DFT results

Crystal, Space group, System, Functional, Remark, Result
MoRh4, I4/m, "(110) surface, 8.5 Å film", hybrid DFT (HSE06), doubtful: it includes the strain energy of another functional's geometry, specific surface energy 2.7 J/m2
kotulskite (palladium monotelluride), "P6₃/mmc, hexagonal", "bromine atom occupying a tellurium lattice site, on 1 of 24 sublattice sites", DFT (LDA), doubtful, density of electronic states g(E) within roughly 0.4 eV on either side of the Fermi level 0.469 states/eV per atom
Y₃AsS₂, "P-3m1, trigonal", "(11-20) face, t_film = 7.9 Å", DFT (r2SCAN), -, density of electronic states g(E) within roughly 0.2 eV on either side of the Fermi level 0.517 states/eV per atom
Pt₂NiCu₉, "P-3m1, trigonal", -, r2SCAN+rVV10, -, volume 12 Å³/atom
V₂MoMn, "Fm-3m, cubic", -, DFT (r2SCAN), -, heat of formation -0.1 eV per atom
SrRuSi₃, "I4mm, tetragonal", "neutral silicon on the ruthenium site, pure-element reservoirs, 25-atom supercell", DFT-PBEsol, -, defect formation energy 0.9 eV
HfSeHBr, "R3m, rhombohedral", "two-dimensional structure, 1-layer", HSE06+D3(BJ), doubtful, IP 6.6 eV
Zr₆GeSb₂, "P-62m, hexagonal", "(10-10) face, t_film = 6.5 Å", DFT-PBEsol, -, electron work function 3.8 eV
scandium aluminate perovskite, "Pnma, orthorhombic", "(100) face, t_film = 7.8 Å", hybrid DFT (HSE06), -, average nearest-neighbor distance 1.880 Å; extent of the slab's atomic coordinates along the surface normal 6.891 Å; min. internuclear distance 1.800 Å
Ga₂Al₂NP₃, "Pm, monoclinic", "oxygen atom occupying a nitrogen lattice site (next to 2 Al and 2 Ga), on 1 of 4 sublattice sites", MACE-MPA-0+D3(BJ) (machine-learned potential), -, substitution energy -2.1 eV
ZrVO4, P2/c, "neutral Cu interstitial, 24-atom cell", r2SCAN+D3(BJ)-ATM, -, total spin moment m_s of the cell 5 μB; largest local spin magnetic moment μ_spin 1.385 μB
CuSn₂As₃, "Cc, monoclinic", "(010) face, t_film = 12.4 Å", optPBE-vdW, -, theoretical E_g 0.0 eV
Mg₃Zn₈Ga, "Cm, monoclinic", -, hybrid DFT (HSE06), -, density of electronic states g(E) within roughly 0.4 eV on either side of the Fermi level 0.243 states/eV per atom
Y2IrNi, Fm-3m, "Hf substituting for Y, 1 in 16", hybrid DFT (HSE06), doubtful: it includes the strain energy of another functional's geometry, substitution energy -0.1 eV
MgZn₂S₃, "I-4m2, tetragonal", "neutral interstitial copper, 30 atoms/cell", DFT (LDA), -, theoretical largest energy gap near the Fermi level 2.015 eV; theoretical energy separation between the highest filled and lowest empty states 0.000 eV
LiLa₂FeO₆, "R-3, rhombohedral", "phosphorus atom occupying an iron lattice site, on 1 of 4 sublattice sites", DFT-PBEsol, not the ground state, substitution energy -3.8 eV